Calculated properties

Crystal & Space group & System & Method & Remark & Result \\
\hline
a-In–Ga–Zn–O with cation ratio In:Ga:Zn = 2:2:1 & - & Ga atom (bonded to 4 O; 3.96 Å from the defect) at interstitial H (charge +1; as a hydroxyl; nearest metals Ga at 2.3 Å, Ga at 2.3 Å, Zn at 2.4 Å, Zn at 2.5 Å and In at 2.6 Å) & HSE06 on r²SCAN geometries & such values missed their lab check; a learned potential made the glass; includes a lasting rearrangement of the glass & NQCC C_Q for Ga-71 -15.6 MHz \\
bare CoSi2(111), ending in a Si-Co-Si trilayer & - & surface Co atom (bonded to 7 Si, and to S of the adsorbate; 0.3 Å below the adsorbate-free surface's top heavy atom) beside intact adsorbed EtSH, coverage 0.91 per nm² & RPBE ΔSCF on r²SCAN+rVV10 geometries & its lab check passed, but had no case like this; its calibration, in a metal, may not carry over & Co 2p3/2 core-level binding energy (CLBE, Fermi-level reference, aligned to one measured peak) 778.46 eV \\
amorphous InGaZnO4 of low density (4.75 g/cm³) & - & In atom (with a share of the trapped electrons; neighbours O at 2.04, 2.10 and 2.10 Å; nearest metal Zn at 2.79 Å; 1.73 Å from the defect) at an O vacancy (charge 0; the missing O was bonded to 2 In and 1 Ga; nearest metals In at 1.7 Å, Ga at 1.7 Å, In at 1.8 Å, Zn at 3.4 Å and In at 3.8 Å) & HSE06 on r²SCAN geometries & such values missed their lab check, which had only other elements; a learned potential made the glass & ¹¹⁵In C_Q 245 MHz; η (EFG) 0.33 \\
gas-phase reaction Al(CH2CHCH2)(N(CH3)2)2 → Al(N(CH3)2) + CH3N(CH3)CH2CHCH2 & - & - & transition-state theory on r²SCAN-D4//PBE0-D3(BJ) with Lindemann falloff & the same calculation in ωB97M-V missed its lab check on main-group rates; the saddle lies below the separated products & log10 k(T, p) in s⁻¹ for T = 300 °C, p = 100 Pa, bath gas N2 -2.9 \\
adlayer of Me-amd on Al-terminated θ-CuAl2(001) & - & 1.46 nm² cell, Me-amd: N,N'-dimethylacetamidinate & r²SCAN+rVV10//rev-vdW-DF2 & not checked against measurements; the surface itself rearranges & adlayer formation energy per adsorbate at 4.1 nm⁻², from CH4(g), NH3(g) and H2(g) 3.71 eV \\
AlN(10-10) passivated with OH on Al and H on N, one on each top-layer atom & - & reaction O-H* + HfCl4 → O-HfCl3* + HCl (first ligand exchange), 0.93 nm² cell & r²SCAN+rVV10 & other bonds change too & zero-point vibrational contribution to the energy of reaction, from isolated reactants to isolated products -0.12 eV \\
EtSH adsorbed on hydroxylated wurtzite ZnO(10-10), with 3.0 terminal OH, 3.0 bridging OH and 3.0 H2O per nm² & - & coverage 0.75 per nm², intact & r²SCAN+rVV10 & at best metastable, as a reacted form is lower in r2SCAN+rVV10 & surface deformation energy 0.04 eV; deformation energy of the adsorbate 0.00 eV; adsorbate-slab interaction energy, excluding deformation energies -0.58 eV; non-local dispersion part of the adsorption energy -0.28 eV \\
quartz (SiO2) & No. 154 & substitutional Ge on the Si site next to substitutional N on the O site, charge 0, spin 1/2, about C1 symmetry, nucleus: O with 2 Si at 1.61 Å, 3.13 Å from the atom with the most spin & r²SCAN on HSE06 geometries & in a test radical the isotropic part was over 25% off the all-electron value & isotropic ¹⁷O hyperfine constant A_iso -1.46 MHz; anisotropic ¹⁷O hyperfine coupling constant b (A∥ = a + 2b) -0.86 MHz \\
LaPd2Ga & No. 62 & r2SCAN structure, axes c < b < a & LAK & - & areal ballistic conductance for transport normal to the (111) plane 0.320 ×10¹⁵ S/m² \\
Si DB backed by three Si atoms near the Si(001)/Al2O3 interface & - & 0.5 Å into the Si from interface 2, the lower (001) face of Si against Al2O3, total charge 0, reaction: Si• + HF → Si-F + H & DFT-HSE06 & one path at one site in one model; the released atom ends up bonded, not free; an end point may not be fully relaxed; the path dips below its end; the products have a lower arrangement; not checked against measurements & final-state energy relative to the isolated neutral dangling bond and gas-phase HF -0.37 eV \\
three-step thermal ALD of Ir on the Ir(111) surface with sequential IrH(CO)4, CH3CH2I and H2 exposures & - & doses: 10 Pa for 2 s then 100 Pa for 10 s then 100 Pa for 10 s, with 5 s purges & a mean-field microkinetic model on RPBE//rev-vdW-DF2 (worse than guessing on published processes) & this model missed its lab check; the model has no sink for the precursor's carbon, so any that stays limits growth; unlimited, CVD-like growth from an endless supply of gas, with solid C favoured & net Ir growth per cycle at 100 °C 5.6 atoms/nm²; net Ir growth per cycle at 200 °C 2100 atoms/nm²; net Ir growth per cycle at 300 °C 120000 atoms/nm²; net Ir growth per cycle at 400 °C 120000 atoms/nm² \\
monoclinic (P21/c) Hf0.5Zr0.5O2 with Ti on 6.25% of the cation sites & - & clamped to the polar phase's (001) plane at -3% biaxial strain, in its own lowest orientation, one quasi-random Hf15Zr15Ti2O64 cell & HSE06 on r²SCAN+rVV10 geometries & not checked against measurements & highest occupied level relative to that of the polar Pca2_1 film, aligned at the anions -0.11 eV; conduction band minimum relative to that of the polar Pca21 film (aligned at the anions) -0.02 eV \\
Ge dangling bond back-bonded to three O atoms near the GeO2/Ge(001) interface & - & 3.7 Å into the amorphous GeO2 from interface 2, total charge 0, reaction: Ge-H + HF → Ge-F + H2 & RPBE + transition-state theory with a kT/h prefactor & one path at one site in one model; not checked against measurements & log₁₀ of the forward reaction rate (s⁻¹) including zero-point energy at 125 °C -7.9; log₁₀ of the forward reaction rate (s⁻¹) including zero-point energy at 400 °C 0.9; log10(k_rev/s⁻¹) with zero-point energy correction at 125 °C -11.8; log10(k_rev/s⁻¹) with zero-point energy correction at 400 °C -1.5 \\
corundum (Al2O3) & - & substitutional Zn on the Al site, charge 0, spin 1/2, about C1 symmetry, nucleus: O with 3 Al at 1.85 to 1.94 Å and 1 Zn at 2.11 Å, 2.6 Å from the atom with the most spin & DFT-HSE06 & - & p contribution to the site's PAW-sphere spin magnetisation 0.081 electrons \\
thermal atomic layer deposition of WSi2 from WCl6 followed by SiH4 on the Si-terminated (112) surface of tetragonal WSi2 & - & doses: 10 Pa for 2 s then 100 Pa for 10 s, with 5 s purges & a mean-field microkinetic model on RPBE//rev-vdW-DF2 (worse than guessing on published processes) & this model missed its lab check; some by-products' volatility is assumed; saturation is unsure, as dense layers rebuild the surface; no growth of WSi2; that may be false, as this functional puts deposition too far uphill; not yet steady & net Si growth per cycle at 100 °C -0.014 atoms/nm²; net W growth per cycle at 100 °C 0.00 atoms/nm² \\
a-In–Ga–Zn–O with cation ratio In:Ga:Zn = 3:1:2 & - & O atom (bonded to 3 In and 1 Zn; 3.74 Å from the defect) at an O vacancy holding one H (charge -1; as H on metal; the missing O was bonded to 4 In; nearest metals In at 1.9 Å, In at 2.0 Å, In at 2.3 Å, In at 2.3 Å and Ga at 3.5 Å) & HSE06 on r²SCAN geometries & such values missed their lab check; a learned potential made the glass; metals trap two of the electrons, and in HSE06 such forms are almost never as stable as charge +1 & ¹⁷O quadrupole coupling C_Q (eQV_zz/h) -1.69 MHz \\
gas-phase reaction HF + cyclo[CH2SiH2CH2SiH2] → CH3SiH2CH2SiH2F & - & second reactant: a molecular model of a carbosilane ring of two Si; surface modeled: a low-k organosilicate & PW6B95-D3(BJ)//ωB97X-D3(BJ) & not checked against measurements & 298 K activation enthalpy for the singlet channel measured from the separated-reactant asymptote 94.4 kJ mol⁻¹ \\
beta-Ga2O3 & - & substitutional N on the O site next to the O vacancy, charge +2, spin 1/2, on the O site with 4 Ga at a mean 2.01 Å and the O site with 3 Ga at a mean 1.87 Å, about C1 symmetry, nucleus: N with 3 Ga at 1.89 to 1.93 Å, part of the defect and with the most spin & DFT-HSE06 & - & p contribution to the site's PAW-sphere spin magnetisation 0.574 electrons \\
W & No. 229 & Ni diffusion by exchange with a vacancy, on W's site, paired with a vacancy of W & DFT-r2SCAN & - & QTAIM (Bader) net atomic charge of Ni at the saddle point -0.40 e; magnetic moment of Ni at the transition state 0.0 Bohr magnetons; transition-state relaxation volume -9.2 Å3; minimum Ni-W distance at the transition state 2.61 Å \\
chd adsorbed on Si-terminated Mo5Si3(110) & - & chd: 1,3-cyclohexadiene & r²SCAN+rVV10//rev-vdW-DF2 & the same calculation in rev-vdW-DF2 missed its lab check & adsorption energy, with more negative values meaning stronger binding -2.03 eV; E_f (vs. CH4(g), H2(g)) 5.37 eV \\
non-polar Pbcn phase of Hf0.5Zr0.5O2 with 6.25% of the cations replaced by Sc and 6.25% by Ta & - & stress-free, one quasi-random Hf14Zr14Sc2Ta2O64 cell & r²SCAN+rVV10 & not checked against measurements & relative energy with respect to the ferroelectric Pca2_1 phase 72.8 meV per formula unit \\
rutile TiO2 & - & (100) film strained 50% of the way to the lattice of WO2, space group Pnnm, the ideal rutile cell's axes, single domain at 0 K and fixed strain & r²SCAN+rVV10 with PBEsol's Born charges and ε∞ & this method missed its lab check; its symmetry isn't settled; undoped rutile TiO2 comes out much too soft & avg. static dielectric constant κ 228; static εr perpendicular to the film surface 164; total (electronic + ionic) dielectric constant along a 164; static permittivity εb 287; c-axis static κ 233 \\
Ta- and N-doped o-HfO2 (Pca2₁), Ta on 3.12% of cation sites and N on 1.56% of anion sites & - & stress-free, one quasi-random Hf31TaO63N cell & DFT-HSE06 & - & one third of the trace of the static dielectric tensor at fixed strain 21.2; static relative permittivity εr along the long axis a at constant strain 18.6; static relative permittivity εr along the b axis at constant strain 23.0; clamped static relative permittivity along the polar axis c 22.2 \\
the gas-phase ion-pair formation e⁻ + WOF4(NHMe2) → WOF4⁻ + HNMe2⁺ + e⁻ & - & - & PBE0-D3(BJ)//ωB97X-D3(BJ) & not checked against measurements & thermochemical threshold Eth(0 K) 6.91 eV \\